Calculated properties

crystal; symmetry; system; functional; remark; result
antiparallel bilayer of MoGe2N4 in AbBcBbA BaAcAaB stacking; -; site letters run upward through the stack, cations lowercase and anions uppercase; r2SCAN+rVV10; not checked against measurements; "VBM at Γ relative to the vacuum level above -5.490 eV; share of the VBM partial charge density in layer 1 from the bottom 50 %; share of the VBM partial charge density in layer 2 from the bottom 50 %; CBM at K vs. vacuum (top surface) -4.497 eV; fraction of the CBM state localized on layer 1 from the bottom 50 %; fraction of the CBM state localized on layer 2 from the bottom 50 %"
HI on I-precovered Mo(321) (5.4 I/nm²); -; surface cell area 1.11 nm²; optB88-vdW//rev-vdW-DF2; the same calculation in rev-vdW-DF2 missed its lab check on clean surfaces; E_ads (negative if bound) -0.32 eV
indium arsenide; F-43m; under uniaxial tension along [211], all other stress components relaxed; DFT-r2SCAN; -; "transverse strain perpendicular to the loading direction and to [01-1] at 15% tensile strain -3.3 %; transverse strain perpendicular to the loading direction and to [01-1] at 17.5% tensile strain -3.9 %; transverse strain perpendicular to the loading direction and to [01-1] at 20% tensile strain -4.4 %; transverse strain perpendicular to the loading direction and to [01-1] at 21.2% tensile strain -4.7 %; transverse strain perpendicular to the loading direction and to [01-1] at 22.5% tensile strain -4.8 %"
ZB gallium arsenide; -; As vacancy neighboring Zn at the Ga position, N↑ − N↓ equivalent to 0 μB at q = +2 and 1 μB at q = +1; DD-r2SCAN; "one charge is never the lowest (negative U); such values missed their lab check"; emission linewidth at 0 K for electron capture by the +2 charge state 0.11 eV